First-principles data

SCAN predicts that NiIrMo2 in P4/mmm has a density of states within about 0.2 eV of the Fermi level of 0.595 states/eV per atom and a mean Fermi velocity of 4.696 10⁵ m/s.
HISS gives GaCoGe in F-43m a density of states within about 0.2 eV of the Fermi level of 0.399 states/eV per atom and a mean Fermi velocity of 9.502 10⁵ m/s.
SCAN+rVV10 gives CrB in Cmcm (applied [100]–[010] shear of +3.6%) a density of states within about 0.2 eV of the Fermi level of 0.594 states/eV per atom, a mean Fermi velocity of 3.642 10⁵ m/s, an energy relative to the unstrained cell of 7.712 meV/atom and a shear stress of 8.378 GPa.
GGA-PBEsol predicts that SnNbTiC in P6_3mc (keeping the TiNbGaC lattice) has a density of states within about 0.2 eV of the Fermi level of 0.472 states/eV per atom.
r²SCAN gives CuAl2Mo in Pmmm a density of states within about 0.2 eV of the Fermi level of 0.502 states/eV per atom, a mean Fermi velocity of 5.457 10⁵ m/s, a Drude plasma energy (mean over directions) of 5.710 eV and a resistivity times mean free path, ρλ (mean over directions) of 9.318 10⁻¹⁶ Ω m².
HSE12 gives Al3CuNiIr in P4mm a density of states within about 0.2 eV of the Fermi level of 0.125 states/eV per atom, a shear modulus (Hill average) of 106.0 GPa, a Young's modulus (Hill average) of 265.5 GPa, an elastic constant C11 of 300.1 GPa, an elastic constant C12 of 129.4 GPa and an elastic constant C13 of 125.6 GPa.
r²SCAN+D3(BJ)-ATM+SOC gives ZnCuPdLa in R3m ((11-20) biaxial strain, ε∥ = -3.6%, ε⊥ = 0) a density of states within about 0.2 eV of the Fermi level of 0.524 states/eV per atom, a mean Fermi velocity of 5.249 10⁵ m/s, an energy relative to the unstrained cell of 31.72 meV/atom and a mean in-plane stress, positive in tension of -7.847 GPa.
SCAN predicts that GeTe in R-3m has a density of states within about 0.2 eV of the Fermi level of 0.054 states/eV per atom.
WC gives MoHfGe2 in R-3m a density of states within about 0.2 eV of the Fermi level of 0.617 states/eV per atom and a mean Fermi velocity of 2.955 10⁵ m/s.
HSE predicts that InTlS in Cmcm has a density of states within about 0.2 eV of the Fermi level of 0.102 states/eV per atom.
r²SCAN+SOC predicts that SnZnCu2SeTe3 in Cm ((001) biaxial strain, ε = +2%) has a density of states within about 0.2 eV of the Fermi level of 0.052 states/eV per atom.
LDA gives SnScBa in P4/nmm a density of states within about 0.2 eV of the Fermi level of 1.214 states/eV per atom.
r²SCAN gives AlLa2Te in Cmcm (keeping the La2InTe lattice) a density of states within about 0.2 eV of the Fermi level of 0.686 states/eV per atom.
HISS predicts that AgPd2Hf in I4/mmm has a density of states within about 0.2 eV of the Fermi level of 0.300 states/eV per atom and a mean Fermi velocity of 6.834 10⁵ m/s.
LDA predicts that CaMgZnAl in F-43m (at 1.5 GPa) has a density of states within about 0.2 eV of the Fermi level of 0.293 states/eV per atom and a mean Fermi velocity of 9.224 10⁵ m/s.
optB86b-vdW gives AlPt7 in Fm-3m (keeping the Ir7Al lattice) (remark: doubtful) a density of states within about 0.2 eV of the Fermi level of 1.014 states/eV per atom.
HSE predicts that YWF6 in Fm-3m has a density of states within about 0.2 eV of the Fermi level of 1.552 states/eV per atom.
LDA+SOC gives ScCaS2 in P4/mmm a density of states within about 0.2 eV of the Fermi level of 0.370 states/eV per atom and a mean Fermi velocity of 6.019 10⁵ m/s.
HSE predicts that Ti3GaB4 in Pmmm has a density of states within about 0.2 eV of the Fermi level of 0.247 states/eV per atom.
rVV10 predicts that VCu2TeS3 in Cm has a density of states within about 0.2 eV of the Fermi level of 0.598 states/eV per atom.
HSE gives TaHf in Fd-3m (keeping the HfW lattice) a density of states within about 0.2 eV of the Fermi level of 1.127 states/eV per atom and a mean Fermi velocity of 5.292 10⁵ m/s.
GGA-PBEsol predicts that Co2IrNb in P4/mmm ((110) biaxial strain, ε∥ = +1.6%, ε⊥ = 0) has a density of states within about 0.2 eV of the Fermi level of 0.835 states/eV per atom, a mean Fermi velocity of 3.154 10⁵ m/s, a Drude plasma energy (mean over directions) of 4.580 eV, a resistivity times mean free path, ρλ (mean over directions) of 9.920 10⁻¹⁶ Ω m², an energy relative to the unstrained cell of 13.22 meV/atom and a mean in-plane stress, positive in tension of 10.02 GPa.
r²SCAN+SOC gives ZnFeCo2 in P4/mmm a density of states within about 0.2 eV of the Fermi level of 0.516 states/eV per atom, a largest spin moment on one atom of 2.990 μB and a largest orbital moment on one atom, in size of 0.059 μB.
r²SCAN gives Hf4O in Pm-3m a density of states within about 0.2 eV of the Fermi level of 0.639 states/eV per atom.
HSE gives NiIrW2 in P4/mmm a density of states within about 0.2 eV of the Fermi level of 0.484 states/eV per atom and a mean Fermi velocity of 6.614 10⁵ m/s.
OFR2 gives WNbCN in Pmn2_1 a density of states within about 0.2 eV of the Fermi level of 0.122 states/eV per atom.
r²SCAN predicts that Sn2HgNiY in I-4m2 has a density of states within about 0.2 eV of the Fermi level of 0.279 states/eV per atom.
HSE gives NbVN2 in Pmm2 a density of states within about 0.2 eV of the Fermi level of 0.053 states/eV per atom.
optB88-vdW gives Y2La3Mg in P4/mmm (uniaxial strain ∥ [110]: +0.75%) a density of states within about 0.2 eV of the Fermi level of 1.459 states/eV per atom, an energy relative to the unstrained cell of 0.183 meV/atom and a uniaxial stress, positive in tension of 0.229 GPa.
r²SCAN predicts that NbW3 in Cmcm has a density of states within about 0.2 eV of the Fermi level of 0.324 states/eV per atom.
GGA-PBEsol predicts that MoTaNb2 in Fm-3m has a density of states within about 0.2 eV of the Fermi level of 1.063 states/eV per atom, a mean Fermi velocity of 5.979 10⁵ m/s, a shear modulus (Hill average) of 50.10 GPa, a Young's modulus (Hill average) of 139.3 GPa, an elastic constant C11 of 316.1 GPa and an elastic constant C12 of 158.5 GPa.
HISS predicts that BiIn2Ni3 in P-6m2 (remark: doubtful) has a density of states within about 0.2 eV of the Fermi level of 0.212 states/eV per atom.